First-principles data

Q: What does DD-PBE0 on HSE06 geometries give for Fe_Ga in GaN (charge 0, spin 5/2, about C3v symmetry, nucleus: Ga with 4 N at 1.95 to 1.96 Å, 5.18 Å from the atom with the most spin)?
A: The ⁶⁹Ga quadrupole coupling constant is 2.10 MHz and the local spin population from Voronoi analysis is 0.000 electrons.